Simulation summary

Formula & System & Functional & Remark & Harmonic wavenumber [cm⁻¹] & Harmonic frequency ω of the deuterated analog (D for H) [cm⁻¹] \\
\hline
α-cristobalite SiO$_{2}$(101) surface with 4.9 single silanol groups per nm² & band of the Al-O stretch of OH bonded to Al (one mode per cell) at the reacting site after the step Al-O-H* + HfCl4 → Al-O-HfCl3* + HCl (earlier: AlMe3 monomer binds at O-H and loses Me as CH4, then H2O replaces the grafted group's Me with OH, releasing CH4 (twice)), 1.6 nm² cell & r²SCAN+rVV10 & such values missed their lab check in r2SCAN+rVV10; the product may have lower forms; less sure, as it couples to atoms that were held & 821 & 802 \\